Calculated properties

Q: What does HSE06 give for a substitutional vanadium impurity in c-Si (charge -1, spin 1, about Td symmetry, nucleus: Si with 3 Si at 2.34 Å and 1 V at 2.45 Å, 2.45 Å from the atom with the most spin, mean of 4 alike)?
A: The local spin population from Voronoi analysis is -0.042 electrons, the l = 0 projected spin population in the atom's PAW sphere is -0.011 electrons, the atomic p spin population ρ_p (PAW sphere) is -0.032 electrons and the d-orbital spin population in the atom's PAW sphere is 0.007 electrons.

Q: What does DD-PBE0 on HSE06 geometries give for a Fe_Hf center in monoclinic HfO₂ (space group P2₁/c, no. 14) (charge -1, spin 5/2, about C1 symmetry, nucleus: Hf with 7 O at 2.02 to 2.26 Å, 3.81 Å from the atom with the most spin)?
A: The local spin population from Voronoi analysis is 0.009 electrons.

Q: What does r2SCAN on HSE06 geometries give for a Re_Si center in quartz (SiO₂) (space group P3₂21, no. 154) (charge -1, spin 2, about C2 symmetry, nucleus: Re with 4 O at 1.95 to 1.98 Å, part of the defect and with the most spin) (remark: the ground state is unsure)?
A: The local spin population from Voronoi analysis is 3.108 electrons.

Task: estimate the PBEsol on HSE06 geometries result for a Mn_Si center in 4H-SiC (4H polytype, charge +1, spin 1, on the hexagonal site of Si, about C3v symmetry, nucleus: Mn with 4 C at 1.91 to 1.92 Å, part of the defect and with the most spin) (remark: may be spin-contaminated).
Answer: local spin population from Voronoi analysis 2.035 electrons

Task: estimate the r2SCAN on HSE06 geometries result for interstitial Au in β-Si3N4 (space group P63/m) (charge -2, spin 1/2, about Cs symmetry, nucleus: Si with 4 N at 1.74 to 1.79 Å, 2.92 Å from the atom with the most spin) (remark: this charge is never the stable one).
Answer: local spin population from Voronoi analysis 0.005 electrons

Q: What does PBEsol on HSE06 geometries give for P on Si's site next to interstitial H in Si2N2O (space group Cmc21) (charge -1, spin 1/2, about C1 symmetry, nucleus: Si with 1 O at 1.64 Å and 3 N at 1.70 to 1.72 Å, 2.73 Å from the atom with the most spin) (remark: this charge is never the stable one)?
A: The local spin population from Voronoi analysis is 0.011 electrons.

Q: What does r2SCAN on HSE06 geometries give for the Vac_Si-Hᵢ associate in zinc-blende Si₀.₅Ge₀.₅ (space group F4̄3m, no. 216) (an ordered alloy, charge 0, spin 1/2, about Cs symmetry, nucleus: Si with 4 Ge at 2.39 to 2.42 Å, 5.96 Å from the atom with the most spin, mean of 2 alike)?
A: The local spin population from Voronoi analysis is 0.029 electrons.

Task: estimate the PBEsol on HSE06 geometries result for the Vac_O-Hᵢ associate in tetragonal HfSiO₄ (space group I4₁/amd, no. 141) (charge 0, spin 1/2, about Cs symmetry, nucleus: Si with 1 H at 1.47 Å and 3 O at 1.62 Å, 3.18 Å from the atom with the most spin) (remark: this charge is never the stable one).
Answer: local spin population from Voronoi analysis 0.060 electrons